DFT results

the Σ99 (771)[1-10] symmetric tilt grain boundary in rock-salt MgO was studied in HSE06 (remark: not checked against measurements; a lower structure may exist; may depend on the cell's size), where its grain boundary energy equals 1.735 J/m².
Within PBEsol, the (101)[010] symmetric tilt grain boundary in β-Sn (remark: the same calculation in r2SCAN missed its lab check; may depend on the cell's size; sensitive to the k-points) is found to have a grain boundary energy of 0.089 J/m².